Calculated properties

## dinickel silicide (Ni2Si) (space group Pnma), Ca diffusion via vacancies, on Ni's site, paired with a vacancy of Ni, axes b < a < c, rich limits set by the pure elements or spontaneous vacancies, ignoring other compounds
PBEsol on r2SCAN geometries results
remark: the same calculation in r2SCAN missed its lab check; an upper bound; diffusion in real samples may be far faster
Ni-rich activation energy for diffusion via equilibrium vacancies: 2.50 eV
Si-rich activation energy for diffusion via equilibrium vacancies: 1.56 eV